First-principles data

DFT-PBEsol predicts that antipolar orthorhombic (Pbca) HfO2 with Se on 3.12% of the anion sites (stress-free, Hf32O62Se2 cell) (remark: not checked against measurements) has a calculated VBM–CBM gap (counting any defect levels) of 2.18 eV. HSE06 on r²SCAN+rVV10 geometries gives polar o-Hf0.25Zr0.75O2 with 6.25% of the cations replaced by Si (stress-free, one quasi-random Zr23Hf7Si2O64 cell, lowest unconstrained path found for polarization reversal in 32 formula units) (remark: a more distorted form of the stress-free polar phase is lower) a calculated VBM–CBM gap (at the transition state) of 5.55 eV. DFT-HSE06 gives tetragonal (P42/nmc) HfO2 with Sc on 6.25% of the cation sites and P on 6.25% of the cation sites (stress-free, one quasi-random Hf28Sc2P2O64 cell) (remark: not checked against measurements; the tetragonal cell is distorted, and is tetragonal only on average) a calculated VBM–CBM gap (counting any defect levels) of 6.11 eV. DFT-HSE06 predicts that m-HfO2 (space group P21/c) with substitutional Y at 6.25% of cation sites and H at 3.12% of anion sites (stress-free, one quasi-random Hf30Y2O62H2 cell) (remark: not checked against measurements) has a calculated VBM–CBM gap (counting any defect levels) of 5.86 eV.